Computed values

compound & symmetry & functional & remark & energy of mixing ΔE_mix (reference states: Na4Br3I and Ag4Br3I, both in space group Pm-3m) [meV atom⁻¹] \\
\hline
Na2Ag2Br3I & P4/mmm & PBE0 & doubtful: the cell and its end members may not have kept one structure & 14.70 \\